First-principles data

Task: estimate the r²SCAN shifted to the HSE06 gap result for Ta2Pd3Se8 [Pbam].
Answer: zero-frequency electronic refractive index 3.54, ε_inf 12.5, refractive index n (λ = 589 nm) 3.97, optical anisotropy Δn in the long-wavelength limit 0.170, optical anisotropy Δn (589 nm) 0.851 and E_onset (direct absorption, α = 1/μm) 1.31 eV

Q: What does r²SCAN+rVV10 give for Cs3HgBr6 [Cmc2_1]?
A: The 5p orbital population per Cs atom (occupied states) is 6.0, the occupied Cs 5p band centre relative to E_F is -8.01 eV, the 5d orbital population per Hg atom (occupied states) is 10, the occupied Hg 5d band centre relative to E_F is -6.77 eV, the 4p orbital population per Br atom (occupied states) is 5.6 and the occupied Br 4p band centre relative to E_F is -2.30 eV.

Q: What does r2SCAN give for Ta4AuAlC2 [P-6m2]?
A: The σ_abs/V for a small spherical nanoparticle in water at λ = 400–700 nm is 13 μm²/μm³ and the σ_abs/V for a small spherical nanoparticle in water at λ = 700–1350 nm is 4.5 μm²/μm³.

Task: estimate the r2SCAN result for Mg3Cu4Ge2 [P-62m].
Answer: imaginary part of the interband dielectric function at 3 eV 14 and imaginary part of the interband dielectric function at 5 eV 5.7

Q: What does r2SCAN give for ScMg3Zn8 [P3m1]?
A: The shear modulus G is 47.8 GPa, the Young's modulus of elasticity is 120 GPa, the Poisson's ratio ν is 0.25, the ρ is 5.50 g/cc, the bulk modulus B is 79.8 GPa and the universal anisotropy is 0.12.

Q: What does r2SCAN give for La5Ga4Al [P4/mmm]?
A: The imaginary part of the interband dielectric function at 0.5 eV is 4.8, the imaginary part of the interband dielectric function at 0.75 eV is 25, the imaginary part of the interband dielectric function at 1 eV is 46, the imaginary part of the interband dielectric function at 1.25 eV is 54, the imaginary part of the interband dielectric function at 1.5 eV is 44 and the imaginary part of the interband dielectric function at 2 eV is 23.

Task: estimate the r2SCAN result for LiCu2Sn [P6_3/mmc].
Answer: enthalpy of formation -0.19 eV atom⁻¹

Task: estimate the r2SCAN result for Ca8PdAu2 [C2/m].
Answer: average partial charge on calcium by Bader partitioning 1.15 e, average partial charge on palladium by Bader partitioning -3.14 e and average partial charge on gold by Bader partitioning -3.02 e

Q: What does r²SCAN+rVV10 shifted to the HSE06 gap give for C11H12N2OS [P-1]?
A: The refractive index at 589 nm for light polarized at 22° to b is 1.57, the refractive index at 589 nm in a direction 36° from the a axis is 1.94 and the principal index of refraction at λ = 589 nm with vibration direction 11° from c is 2.14.

Task: estimate the r2SCAN result for YPdAuSi2 [I-4m2].
Answer: average partial charge on yttrium by Bader partitioning 1.77 e, average partial charge on palladium by Bader partitioning -0.71 e, average partial charge on gold by Bader partitioning -1.08 e and average partial charge on silicon by Bader partitioning 0.01 e

Task: estimate the r2SCAN result for Pr2Be2SiO7 melilite.
Answer: electron effective mass in the ab plane 0.86 m₀ and m_e* along c 1.0 m₀

Task: estimate the r2SCAN result for Ti4Nb2Mo [P-1].
Answer: C44 27.1 GPa, C55 37.7 GPa, C66 40.8 GPa, C14 1.0 GPa, C15 2.2 GPa and C16 -1.4 GPa

Task: estimate the r²SCAN+rVV10 result for Ba4Co2Se4I5 [I4/m].
Answer: 5p orbital population per I atom (occupied states) 5.7 and VBM-referenced center of mass of the occupied I 5p partial DOS -2.57 eV

Q: What does r²SCAN+rVV10 give for In4I4Br [C2/m]?
A: The ρλ along the worst axis is 84.5 ×10⁻¹⁶ Ω m².

Task: estimate the r²SCAN+U result for Sr2LaCu3O6 [P4/mmm].
Answer: magnitude of C_Q(La) 71.7 MHz and frequency of the uppermost La NQR line 15.4 MHz

Q: What does r²SCAN+rVV10 give for CaAu2BiSb [P2_1/m]?
A: The enthalpy of formation is -0.47 eV atom⁻¹.

Task: estimate the HSE06 result for SrIrSiN [P4/nmm].
Answer: theoretical E_g 0.00 eV

Q: What does r2SCAN give for Mn2PtGe [P4/mmm]?
A: The DOS at the Fermi level is 0.42 per eV per atom.

Task: estimate the r²SCAN+rVV10 result for C6H13NO2 [P1].
Answer: enthalpy of formation -0.39 eV atom⁻¹

Task: estimate the r2SCAN result for Li4MgCd3 [P-4m2].
Answer: V_zz(Mg) -0.15 ×10²¹ V/m², Mg-site field-gradient asymmetry parameter 0.00, magnitude of C_Q(Mg) 0.744 MHz and frequency of the uppermost Mg NQR line 0.223 MHz

Q: What does r²SCAN+rVV10 give for Ba2GaAsO [P2_1/m]?
A: The average partial charge on barium by Bader partitioning is 1.35 e, the average partial charge on gallium by Bader partitioning is 0.19 e, the average partial charge on arsenic by Bader partitioning is -1.50 e and the average partial charge on oxygen by Bader partitioning is -1.40 e.

Task: estimate the r²SCAN + spin-orbit coupling result for TaHTeSe [R3m].
Answer: energy separation of the spin-split valence bands 170 meV and SOC-induced conduction-band spin splitting 120 meV

Task: estimate the r2SCAN result for lanthanum oxyselenide [P6_3/mmc].
Answer: C11 153 GPa, C12 72.1 GPa, C13 63.4 GPa, C33 176 GPa and C44 53.5 GPa

Q: What does r²SCAN+rVV10 give for Ba3Zn2Bi4 [C2/m]?
A: The ε_1 at 633 nm is 18 and the ε″(633 nm) is 15.

Q: What does r²SCAN + spin-orbit coupling give for LiCu3Br4 [I-42m]?
A: The energy separation of the spin-split valence bands is 0.00 meV and the SOC-induced conduction-band spin splitting is 0.00 meV.

Q: What does HSE06 give for MnSnO(PO4) [P-1]?
A: The theoretical E_g is 2.33 eV.

Task: estimate the r²SCAN+rVV10 result for C10H14S2 [C2/c].
Answer: hole mass along an axis tilted 18° from [10−1] 1.1 m₀, hole mass along an axis tilted 9° from [101] 6.5 m₀ and hole effective mass along the b axis 6.8 m₀

Task: estimate the r2SCAN result for Sr3In3Ga [C2/m].
Answer: V_zz(Ga) 1.90 ×10²¹ V/m², Ga-site field-gradient asymmetry parameter 0.85, magnitude of C_Q(Ga) 7.87 MHz and frequency of the uppermost Ga NQR line 4.38 MHz

Q: What does r2SCAN give for MgCr5Se8 [F-43m]?
A: The enthalpy of formation is -0.90 eV atom⁻¹.

Task: estimate the r2SCAN result for TaPd3Pt4 [I4/mmm].
Answer: imaginary part of the interband dielectric function at 0.5 eV 78, imaginary part of the interband dielectric function at 0.75 eV 77, imaginary part of the interband dielectric function at 1 eV 62, imaginary part of the interband dielectric function at 1.25 eV 56, imaginary part of the interband dielectric function at 1.5 eV 53 and imaginary part of the interband dielectric function at 2 eV 25

Q: What does r2SCAN give for MnPd14Ag [P4/mmm]?
A: The μ_Mn is 4.22 Bohr magnetons.

Q: What does r2SCAN give for FePt4Ag [P4/mmm]?
A: The enthalpy of formation is -0.15 eV atom⁻¹.